Simulation summary

When PtPd3Fe4 (I4/mmm) (spins ferromagnetic) is calculated with AM05, the net magnetic moment is 1.63 μB/atom.
We ran r2SCAN+rVV10 on TiMn4In (F-43m, cubic) (remark: doubtful) and found that its net magnetic moment is 2.14 μB/atom.
We ran DFT-LDA on Tl2VI5Br (I4mm, tetragonal) (fixed Cs2VI5Br cell) and found that its net magnetic moment is 0.11 μB/atom.
We ran WC on KCrTeO6 (P312, trigonal) (at 5 GPa) and found that its net magnetic moment is 0.11 μB/atom.
When Ru4FeGa5 (P4/mmm, tetragonal) is calculated with MGGAC (remark: doubtful), the net magnetic moment is 0.26 μB/atom.
When MnCo2Si (Fm-3m) is measured, the saturation moment per atom is 1.25 μB (L2_1 Heusler). When Heusler MnCo2Si is calculated with DFT-LDA (remark: doubtful: the smearing may have much effect on the result), the net magnetic moment is 1.25 μB/atom.
We ran r2SCAN+rVV10 on Pd2Ni (P-3m1) and found that its net magnetic moment is 0.56 μB/atom.
We ran optB88-vdW on Zr4FeCu3 (P4/mmm, tetragonal) and found that its net magnetic moment is 0.00 μB/atom.
We ran DFT (PBEsol) on Mn3PtPdNi7 (Pmmm, orthorhombic) (at 1.5 GPa) and found that its net magnetic moment is 1.19 μB/atom.
We ran DFT-LDA on TiIrCoPt (F-43m, cubic) and found that its net magnetic moment is 0.27 μB/atom.
When BaCoO2 (Cmme, orthorhombic) ((010) plane strained biaxially by +1.5%, remaining dimensions unchanged) is calculated with DFT (PBEsol), the net magnetic moment is 0.00 μB/atom.
We ran DFT-LDA on perovskite SrVO3 (strained +6.75% in shear between [110] and [001]) (remark: doubtful: the k-mesh, or the interpolation on it, may be too coarse) and found that its net magnetic moment is 0.06 μB/atom.